Within HSE06-D3(BJ)//r2SCAN+rVV10, the reaction Ta(NMe2)5 → Ta(NMe2)4* + NMe2* (with further changes of bonds; Ta(NMe2)5 = pentakis(dimethylamido)tantalum) on Cu2O(100) with 5.6 bridging OH per nm² (a model of copper's native oxide) (1.43 nm² cell) (remark: not checked against measurements; other bonds change too) is found to have a reaction energy (from the separated reactants to the adsorbed products, with the surface annealed) of -2.14 eV.
the reaction SiHOC(CH3)(CHC(CH3)(O))* → SiOC(CH3)(CHC(CH3)(O))* + H* on Ni/Si-terminated NiSi(010) (axes b < a < c) was studied in RPBE//rev-vdW-DF2 (remark: not checked against measurements), where its reaction energy (each species adsorbed separately) equals -0.41 eV.